Computed values

## ZrCrIr6 (P4/mmm)
DFT (PBEsol) results
incompressibility: 319 GPa

## TiPt₂Se₃Te₃ (P31m, No. 157)
r²SCAN-L results
computed electronic band gap: 0.22 eV

## scandium indium sulfide (ScInS₂) (P6₃/mmc, No. 194), under biaxial strain of +0.5% in the (10-10) plane
DFT (LDA) results
orientationally averaged effective hole mass (harmonic average): 0.287 m_e

## PbZn₄S₄Te (Imm2, No. 44)
DFT (PBEsol) results
heat of formation: -0.57 eV per atom

## strontium copper arsenide (SrCu₆As₂) (P4/mmm, No. 123)
mBEEF results
density of states within about 0.2 eV of the Fermi energy: 0.278 states/eV per atom

## indium titanium tin oxide (In₃TiSn₂O₆) (C2/c, No. 15)
DFT (PBEsol) results
heat of formation: -1.41 eV per atom

## intermetallic Ag₅Al₄ (Immm, No. 71), under biaxial strain of -1.2% in the (010) plane
DFT (PBEsol) results
atomic volume: 16.1 Å3/atom

## WTiSi₂C₄ (P3m1, No. 156), ordering with P3m1 symmetry, 30% of pairs unlike
DFT (LDA) results
remark: doubtful: it includes the strain energy of another functional's geometry
ΔE relative to the P3m1 ordered structure (20% unlike pairs): 32.00 meV/atom